DFT results

[r2SCAN meta-GGA] monoclinic WO3 in P21/c, Sc substituting for W (site 1 of 2), 1 in 8: maximum site-projected spin moment = 0.404 Bohr magnetons
[r2SCAN meta-GGA] CuAuSn in F-43m, neutral Sn-on-Au antisite, 24-atom cell: average nearest-neighbor outward relaxation at the defect site = -0.020 Å, greatest distance moved by any host atom = 0.083 Å
[r²SCAN+SOC] (11-20) rhombohedral CaHgBr2 surface in R-3m, 4.1 Å thick: VBM depth below vacuum = 6.01 eV
[HSE06 hybrid DFT] (110) tetragonal Sc4RhPd3 surface in P4/mmm, 6.8 Å thick: vacuum work function = 3.72 eV
[GGA-PBEsol] tetragonal FeNi4Zn3 in P4/mmm: elastic constant C13 = 160.7 GPa, elastic constant C33 = 223.2 GPa, elastic constant C44 = 124.1 GPa, maximum site-projected spin moment = 2.609 Bohr magnetons, νH = 0.315
[GGA-PBEsol] tetragonal ordered In0.2Ga0.8P in I-4m2: incompressibility = 81 GPa
[GGA-PBEsol] rhombohedral Ti2CoNi2Si10 in R-3m, neutral Ti on the Si site (TiSi) (next to 1 Ni, 3 Si and 3 Ti), relative to the pure elements, supercell of 45 atoms: E_form = 1.53 eV
[r2SCAN meta-GGA] monoclinic V6SiC3 in P2_1/m, Bi at the Si position (Bi_Si), site fraction 1/4: unit-cell edge length a = 8.689 Å, lattice constant b = 2.912 Å, unit-cell parameter c = 9.144 Å, average nearest-neighbor distance at the 8-coordinate dopant site = 2.774 Å, atomic volume change ΔΩ/Ω0 = 4.354 %